We ran HSE06 on an In atom (bonded to 5 O at 2.06 to 2.38 Å; 3.8 Å from the defect's centre; 5.0 Å into the amorphous In3GaZn2O8 from the interface) at an O vacancy with added 2 H (charge +4; 2.0 Å into the amorphous In3GaZn2O8 from the interface) in a stack of amorphous Al2O3 on amorphous In3GaZn2O8 (remark: one small model of the interface; includes a wider rearrangement of the stack; the passivant doesn't stay bonded at the defect) and found that its q_IAO(In) in the ground state is 1.16 e.
We ran LAK + Boltzmann transport with a constant mean free path on hexagonal Sc₅Sn₃ [P6₃/mcm, #193] (DFT-r2SCAN optimised crystal structure) (remark: the same calculation in r2SCAN missed its lab check; a component's sign depends on the scattering that is assumed) and found that its normal Hall coefficient at 295 K (low field along a, negative for n-type conduction) is -4.64 ×10⁻¹⁰ m³/C, its weak-field ordinary Hall constant at 295 K for a c-axis field (positive if hole-like) is -7.71 ×10⁻¹⁰ m³/C and its direction-averaged ordinary low-field Hall coefficient R_H at 295 K (negative for electrons) is -5.66 ×10⁻¹⁰ m³/C.
When the F-H pair (Fᵢ–Hᵢ) in GaN (charge 0, Cs symmetry, local vibrational mode: the 4th highest of 8) is calculated with r²SCAN (remark: may lie within the host's longitudinal optical band), the modal KE fraction (N neighbour, 1.01 Å from defect H) is 0.63, the fractional contribution of the defect's hydrogen atom to the kinetic energy of the mode is 0.08, the KE(N)/KE(mode) for N at 2.42 Å from defect F (higher ratio of 2 such atoms) is 0.06, the fractional contribution of the defect's fluorine atom to the kinetic energy of the mode is 0.06 and the kinetic energy distribution (KED) fraction for the more weakly contributing of 2 N atoms located 2.42 Å from the defect F is 0.05.
We ran r2SCAN+rVV10 on one CO2 molecule in silicon oxycarbide (amorphous, 9 at% C, 0 at% H, model formula Si₄₂C₁₀O₆₄) (at the top of the barrier in one periodic cell's bottleneck, closest contact 2.84 Å between C of the gas and O of the glass, opening centred 2.83 Å from the nearest atom of the undisturbed structure) (remark: the glass is a bond-switching model; for the intact gas, which may also react with the glass; one of the path's saddles is unconfirmed, so the barrier may be too low) and found that its largest harmonic wavenumber of the guest species with the host immobilized is 2410 cm⁻¹, its ω_harm of the guest (2nd highest mode, fixed host) is 1350 cm⁻¹, its 3rd highest harmonic eigenfrequency of the guest with the glass immobilised is 640 cm⁻¹, its harmonic wavenumber ν̃ of the 4th highest guest mode in a rigid glass matrix is 640 cm⁻¹, its harmonic wavenumber ν̃ of the 5th highest guest mode in a rigid glass matrix is 140 cm⁻¹ and its harmonic wavenumber ν̃ of the 6th highest guest mode in a rigid glass matrix is 90 cm⁻¹.
We ran B2GP-PLYP-D3(BJ)//ωB97X-D3(BJ) on the gas-phase dissociative electron attachment e⁻ + CuCp(PMe3) → Cu(PMe3)⁻ (as loosely held pieces) + Cp (remark: not checked against measurements) and found that its thermodynamic threshold energy at 0 K is 3.46 eV.
When the C-C pair (Cᵢ–Cᵢ) in cubic diamond (C) (charge -1, spin 1/2, about C1 symmetry, nucleus: C with 4 C at 1.53 to 1.55 Å, 2.4 Å from the atom with the most spin) is calculated with HSE06, the principal ¹³C hyperfine coupling constant of smallest magnitude is 29.9 MHz, the principal ¹³C hyperfine coupling constant of intermediate magnitude is 30.0 MHz, the ¹³C hyperfine principal value A_zz (largest in magnitude) is 35.4 MHz and the core spin-polarisation contribution to the ¹³C Fermi contact term is -1.07 MHz.
When the gas-phase reaction SiF3N(CH3)2 → SiF3N(CH2)(CH3) + H is calculated with a collision-limit estimate on ωB97M(2)//PBE0-D3(BJ) with Lindemann falloff (remark: not checked against measurements), the log10 of the upper limit to the rate constant in s⁻¹ at 300 °C in 100 Pa of N₂ is -18.4.
We ran r²SCAN on the Si-vacancy pair (Si_B–v_N) in c-BN (charge state +2) (remark: the vacancy's electrons may be shared out unevenly) and found that its average net Bader charge of 3 boron atoms at a distance of 2.1 Å from the defect centre is 2.03 e, its average net Bader charge of 3 nitrogen atoms at a distance of 2.1 Å from the defect centre is -2.23 e, its average net Bader charge of 6 nitrogen atoms at a distance of 2.6 Å from the defect centre is -2.20 e and its average net Bader charge of 3 nitrogen atoms at a distance of 3.1 Å from the defect centre is -2.20 e.
When the fragmentation of cyclo[CH(SiCl₂)CHCHCHCH] into cyclopentadienyl and SiCl₂ (all species adsorbed) on the (021) plane of C49-TiSi₂ (Si termination, axes ordered a < c < b) is calculated with rev-vdW-DF2 (remark: not checked against measurements), the surface reaction energy ΔE, each adsorbate in its own cell is 0.05 eV.
We ran r²SCAN on CsCl-type MgAg and found that its unit-cell edge length a is 3.3033 angstrom. Measurements on it find a = 3.31 Å (CsCl type, 298 K).
When splitting of chemisorbed CHOH into adsorbed COH and a hydrogen adatom on Si-terminated Mo₅Si₃(110) is calculated with harmonic transition-state theory on optB88-vdW//rev-vdW-DF2 (remark: the same calculation in rev-vdW-DF2 missed its lab check on barriers), the log10 k_fwd (s⁻¹) at 200 °C is 9.6, the log10 k_fwd (s⁻¹) at 300 °C is 10.3, the log10 k_fwd (s⁻¹) at 400 °C is 10.9 and the log10 of the backward rate constant in site⁻¹ s⁻¹ at 300 °C and unit coverages is 4.3.
When the polar Pca2₁ phase of HfO₂ with 3.12 cat.% Mg and compensating vacancies on 1.56% of O sites (+1% biaxial strain relative to the polar phase's (111) plane, lowest-energy orientation for this phase, one Hf₃₁MgO₆₃ SQS cell) is calculated with r2SCAN+rVV10, the average QTAIM atomic charge of Mg is 1.77 e, the average QTAIM atomic charge of Hf is 2.73 e and the average QTAIM atomic charge of O is -1.37 e.